First-principles data

We ran DFT (r2SCAN) on C18H16N2O2 (P-1, #2) and found that its E_g (r2SCAN, no SOC) is 2.16 eV.

We ran r2SCAN+rVV10 shifted to the HSE06 gap on Cu3 Fr1 S1 Se1 (P3m1, #156) and found that its calculated blueshift of the absorption onset from the bandgap is 0.02 eV, its direct optical absorption onset E_onset at 10 μm⁻¹ is 2.80 eV, its α_dir(589 nm) is 0.00 per μm and its ideal solar cell efficiency for a 0.5 μm thick absorber with direct absorption only is 9.5 %.